DFT results

amorphous In-Ga-O with In:Ga = 1:1, O atom (bonded to 2 In and 1 Ga; to 3 In and 1 Ga without the defect; 3.31 Å from the defect) at interstitial H (charge +1; as a hydroxyl; nearest metals Ga at 2.5 Å, In at 2.6 Å, In at 2.9 Å, Ga at 3.1 Å and Ga at 3.2 Å)
functional: r2SCAN
remark: not checked against measurements; a learned potential made the glass; without the cell's charged background, about 0.2 eV higher per unit of positive charge; with the core hole its sign may differ
initial-state O 1s binding-energy shift (relative to its element's mean in the defect-free film): 0.37 eV
initial-state O 1s binding-energy shift (relative to the same atom without the defect): 0.11 eV

alpha-Al2O3 [R-3c], F on O's site next to La on Al's site, charge -1, atom: Al with 1 F at 1.81 Å and 5 O at 1.86 to 2.04 Å, 1.8 Å from the defect
functional: r2SCAN
Bader charge of Al (ground state): 2.46 e
change in the Bader charge of Al (from the perfect crystal): -0.05 e

H3PO4-mediated Si–O bond scission in the SiO2 model cluster SiF3-OSiH3 in water, no extra explicit H2O, [etchant] = 1 M, associative mechanism
functional: ωB97M-V/C-PCM//B3LYP-D4
remark: this method missed its lab check
Gibbs energy of the reactant complex relative to the separated reactants (25 °C): 25.3 kJ/mol
Gibbs energy of the first transition state relative to the separated reactants (Si-O forms, 25 °C): 30.0 kJ/mol
Gibbs energy of the first intermediate relative to the separated reactants (adduct, 25 °C): 21.3 kJ/mol
Gibbs energy of the second intermediate relative to the separated reactants (adduct, 25 °C): 46.2 kJ/mol
Gibbs energy of the third transition state relative to the separated reactants (Si-O breaks, 25 °C): 55.9 kJ/mol
Gibbs energy of the product complex relative to the separated reactants (25 °C): 43.9 kJ/mol

surface reaction H2O(ads) → OH(ads) + H(ads) on Ru(10-15) precovered with 1.8 ethylcyclopentadienyl groups per nm², in-plane cell area 1.69 nm²
functional: RPBE//rev-vdW-DF2
remark: any barrier to entering the layer is left out
energy of the transition state relative to the gas-phase reactant: 0.58 eV